Computed values

Q: What does HSE06 at r2SCAN's lattice give for Sc substituting for Mg neighboring B substituting for Mg (Sc(Mg)–B(Mg)) in MgO (magnesia) (charge state +1, Cs symmetry)?
A: The average distance between the defect B atom and 3 neighboring O atoms is 1.532 Å.